Calculated properties

According to r²SCAN, NaLi₃Cl₃Br in Pm-3m has a mean high-frequency relative permittivity of 2.786, a long-wavelength refractive index n∞ averaged over polarisation directions of 1.669 and a birefringence (ne − no) of 0.000. According to MACE-MPA-0 (machine-learned potential), Sr2PbO4 in P21/m (remark: without LO-TO splitting) has a highest-frequency Γ mode without LO–TO splitting of 616 cm-1. According to r²SCAN, BaZn₂Pb₃S₆ in C2/m has a hole eff. mass (directional harmonic avg.) of 0.576 mₑ. According to r²SCAN, Pb₃ZnSe₄ in P4/mmm (remark: doubtful: the gap is so narrow that the bands may be inverted) has an electron band mass of 0.36 mₑ. According to CAM-B3LYP, Cs₂Na₃LiP₂ in Pm has a highest zone-center phonon frequency of the computed cell of 317.2 cm-1. According to r²SCAN, HfTa₂C₃ in P-3m1 (remark: doubtful) has an electronic DOS in a window of about ±0.4 eV centered on the Fermi energy of 0.246 states/eV per atom. At the GW (G0W0@r2SCAN) level, Ba₄BiSbO₈ in Cmmm shows a theoretical min. direct gap of 3.520 eV. According to r²SCAN, Al₆Sn₅ in R-3c has a mass density of 4.524 g/cm3, an average nearest-neighbor distance of 2.717 Å, an a-axis length of 12.34 Å, a unit-cell parameter c of 12.62 Å and a mean distance between the Sn site and its first-shell neighbors of 2.788 Å. According to GGA-PBEsol, Ti₂AlCu in P4/mmm (lattice parameters set to Ti₂AlAg values) has a net spin moment of 0.00 μB per atom. According to GGA-PBEsol, BaPtZn2Sn in I4mm has a theoretical energy gap of 0.00 eV. According to rev-vdW-DF2, Ta2ZnAl in Amm2 (+3% biaxial strain in the (001) plane, other dimensions held) has an electronic DOS in a window of about ±0.2 eV centered on the Fermi energy of 0.503 states/eV per atom and a Fermi-surface average of vF of 3.752 10⁵ m/s. According to GGA-PBEsol, Cu₂CdSiS₂Te₂ in C2 (ε_[001] = +2%, uniaxial) has a cell volume per atom of 22.7 Å^3/atom. According to LDA, FeCo₄ in R-3m (remark: doubtful: it includes the strain energy of another functional's geometry) has a formation energy from the elements of 0.10 eV/atom. At the HSE level, Fe2Zn2Ge in P-3m1 shows an electronic DOS in a window of about ±0.2 eV centered on the Fermi energy of 0.233 states/eV per atom, a spin polarization near EF of -21.76 %, a Hill-averaged shear modulus GH of 48.82 GPa, a polycrystalline Young's modulus (Hill) of 123.8 GPa, a C11 of 173.2 GPa and a C12 of 73.66 GPa. At the PBEsol+U level, Y₂B in R-3m shows an electronic DOS in a window of about ±0.2 eV centered on the Fermi energy of 1.766 states/eV per atom and a Fermi-surface average of vF of 1.791 10⁵ m/s. According to GGA-PBEsol, K2NaZnF6 in I4/m has a C11 of 67.39 GPa, a C12 of 35.03 GPa, a C13 of 30.05 GPa, a C33 of 76.66 GPa and a C44 of -0.92 GPa.